Computed values

compound	space group	system	theory	remark	result
cubic rubidium potassium iridium bromide (Rb2KIrBr6)	Fm-3m	-	GGA-PBEsol	-	directional harmonic mean hole mass ⟨1/mh*⟩⁻¹ 2.201 mₑ; c11 44.50 GPa; c12 5.10 GPa; c44 -0.14 GPa; Γ-point frequency of the computational cell's topmost phonon branch 233.8 cm^-1
orthorhombic Hf-Ir-Cu compound HfIrCu	Cmcm	-2.25% (010) biaxial strain, out-of-plane dimension fixed	rVV10	-	computed E_gap 0.00 eV
Pd3In	R-3m	-	PBEsol+DMFT	-	computed E_gap 0.00 eV
stannite Ag2CdSnSe4	-	ε_biax = +4.5% in the (110) plane	B1WC	-	strain energy per atom 27.43 meV atom⁻¹; mean biaxial stress (tension positive) 3.422 GPa
cubic cadmium lead sulfide (Cd3PbS4)	Pm-3m	-	MACE-MPA-0 (machine-learned potential)	-	ΘD (elastic) 254.3 K
HgZnS2	Pmn21	-	r²SCAN	-	ΔHf -0.60 eV per atom
Sr4As2ClBr	P2/m	+2% biaxial strain in the (100) plane, other dimensions held	rev-vdW-DF2	-	strain energy per atom 6.288 meV atom⁻¹; mean biaxial stress (tension positive) 1.501 GPa
cubic iron gallium nitride (Fe3GaN)	Pm-3m	-	r²SCAN	-	bulk modulus B 276 GPa
orthorhombic As1 Ga3 In1 P3	Amm2	+1% axial strain in the [001] direction	r²SCAN	-	min. optical phonon freq. at Γ (imag. as negative) 61.44 cm^-1
tetragonal copper zinc iodide (Cu2ZnI4)	I-42m	-1% axial strain in the [100] direction	GGA-PBEsol	-	min. optical phonon freq. at Γ (imag. as negative) 50.59 cm^-1; mean electronic dielectric constant ε∞ 5.846; orientationally averaged refractive index in the long-wavelength limit 2.418
orthorhombic Cd3 Se1 Te2	Cmc21	-	GGA-PBEsol	-	Γ-point frequency of the computational cell's topmost phonon branch 179.9 cm^-1; alloy formation enthalpy from the P63mc parent compounds CdSe and CdTe 4.863 meV atom⁻¹
AcKSe2	R-3m	-3% biaxial strain in the (0001) plane, other dimensions held	r²SCAN	-	nearest-neighbor distance averaged over all atoms 3.147 Å; shortest bond length from K to its first coordination sphere 3.309 Å; maximum distance from K to its first-shell neighbors 3.309 Å
tetragonal Cd2 O1 Te1	I-42d	-	HSE	-	computed E_gap 0.47 eV
rhombohedral gold iridium sulfide (AuIrS2)	R-3m	-	PET-OMAD-S+D3(BJ) (machine-learned potential)	-	min. optical phonon freq. at Γ (imag. as negative) 87.84 cm^-1
orthorhombic Sr-Au-Zn-Ga compound SrAuZn2Ga	Imm2	-	HSE	-	bulk modulus B 58 GPa
Ta4GeSn3	P-43m	-	PET-OMat-S (machine-learned potential)	-	ΔHf 1.43 eV per atom
trigonal Ru-Co-Ag compound RuCo2Ag	P3m1	P = 6 GPa	LAK	-	mean density of states in a window of roughly ±0.2 eV centred on EF 0.785 states/eV per atom; mean Fermi speed 3.471 10⁵ m/s; spin polarization around the Fermi energy -45.29 %; largest on-site spin moment 2.023 Bohr magnetons
triclinic cesium rubidium gallium fluoride (CsRb2GaF6)	P-1	-	DD-r2SCANH	-	computed E_gap 11.47 eV
SnVS3Se	P3m1	-	DFT-LDA	-	mean density of states in a window of roughly ±0.2 eV centred on EF 0.547 states/eV per atom; largest on-site spin moment 0.000 Bohr magnetons
tetragonal Ti-Rh compound Ti2Rh	I4/mmm	ε_biax = -0.5% in the (100) plane	GGA-PBEsol	-	min. optical phonon freq. at Γ (imag. as negative) 178.8 cm^-1
orthorhombic Mn-Fe-Al compound Mn5FeAl3	Fmm2	-	GGA-PBEsol	-	mean density of states in a window of roughly ±0.4 eV centred on EF 0.815 states/eV per atom; G_VRH 138.1 GPa; Hill Young's modulus EH 344.0 GPa; Γ-point frequency of the computational cell's topmost phonon branch 391.5 cm^-1; alloy formation enthalpy from the I4/mmm parent compounds Mn2Al and Fe2Al 4.826 meV atom⁻¹; polycrystalline Poisson's ratio ν (Hill average) 0.245
monoclinic silver bismuth fluoride (Ag5BiF8)	C2/m	constrained to the Ag5InF8 lattice	PET-MAD-S 1.6 (machine-learned potential)	-	min. optical phonon freq. at Γ (imag. as negative) -63.73 cm^-1
orthorhombic La-Y-Ti compound La2YTi	Pmmm	-	r2SCAN+SOC	-	mean density of states in a window of roughly ±0.2 eV centred on EF 1.321 states/eV per atom; mean Fermi speed 2.884 10⁵ m/s
trigonal ordered CdSe0.625Te0.375	P3m1	-	GGA-PBEsol	without LO-TO splitting	highest optical phonon frequency at Γ 190 cm^-1